| crystal | symmetry | system | method | remark | result |
|---|---|---|---|---|---|
| wurtzite gallium nitride | - | pair made of an As-on-N substitution and interstitial H | DFT-HSE06 | - | metastable transition level above valence band (0/-1) 2.02 eV; metastable transition level below conduction band (0/-1) 1.17 eV |
| HfO2 | Pca21 | La on Hf's site next to La on Hf's site | DFT-r2SCAN | - | metastable transition level above valence band (0/-1) 0.15 eV; metastable transition level above valence band (-1/-2) 0.25 eV |
| β-gallium oxide | - | pair made of a S-on-O substitution and a Si-on-Ga substitution | DFT-r2SCAN | - | metastable transition level above valence band (+4/+3) -0.56 eV; metastable transition level above valence band (+3/+2) 0.58 eV; metastable transition level above valence band (+2/+1) -0.05 eV |
| bixbyite yttrium oxide | - | pair made of a Hf-on-Y substitution and an Y vacancy | DFT-HSE06 | - | metastable transition level above valence band (0/-1) 1.42 eV; metastable transition level below conduction band (0/-1) 4.24 eV; metastable transition level above valence band (-1/-2) 1.38 eV; metastable transition level below conduction band (-1/-2) 4.28 eV |
| alpha-alumina | - | pair made of a Ca-on-Al substitution and a N-on-O substitution | DFT-r2SCAN | the host may rearrange around Ca_Al–N_O(+2) | metastable transition level above valence band (+3/+2) -0.56 eV; metastable transition level above valence band (+2/+1) 1.49 eV |
| ordered Hf$_{0.5}$Zr$_{0.5}$O$_{2}$ | Pc | pair made of an Al-on-Zr substitution and an Y-on-Hf substitution, compositionally ordered alloy | DFT-HSE06 | - | metastable transition level above valence band (0/-1) 1.73 eV; metastable transition level below conduction band (0/-1) 3.86 eV; metastable transition level above valence band (-1/-2) 1.24 eV; metastable transition level below conduction band (-1/-2) 4.34 eV |
| monoclinic ZrO2 | P21/c | C on O's site next to F on O's site | DFT-HSE06 | - | metastable transition level above valence band (0/-1) 2.38 eV; metastable transition level below conduction band (0/-1) 2.83 eV |
| IGZO | P2/m | pair made of a Si-on-Ga substitution and a Ga vacancy, compositionally ordered alloy | DFT-HSE06 | the host may rearrange around Si_Ga–v_Ga(+1); Si_Ga–v_Ga can rearrange into a lower defect | metastable transition level above valence band (+1/0) 1.59 eV; metastable transition level below conduction band (+1/0) 1.39 eV |